Simulation summary

P21/c monoclinic phase of Hf0.5Zr0.5O2 with Ti dopants occupying 6.25% of cation sites, epitaxially strained to the (001) plane of the polar phase at +2% biaxial strain, in its own lowest-energy orientation, single Hf15Zr15Ti2O64 SQS by r²SCAN+rVV10 → β angle 99.6 deg, volume per cation 34.52 Å3, σ∥ (mean in-plane stress, tensile positive) -0.1 GPa